* ZnRh₄Si₂(100) surface (C2/m, No. 12): r2SCAN meta-GGA surface formation energy 1.63 J m⁻²
* AlTi₄C₃(101̄0) surface (P6₃/mmc, No. 194): r2SCAN meta-GGA surface formation energy 2.15 J m⁻²
* Ti5Nb3 (P4/mmm), (103) surface: r2SCAN meta-GGA surface formation energy 2.02 J m⁻²
* Ca3Cu4Si4 (Immm), (114) surface: r2SCAN meta-GGA surface formation energy 1.07 J m⁻²